Calculations on W$_{4}$S$_{5}$Se$_{3}$ (space group P1) with DFT (LDA) (remark: doubtful: it includes the strain energy of another functional's geometry) yield an energy relative to the Cm order with 45% unlike pairs of -2.079 meV/atom.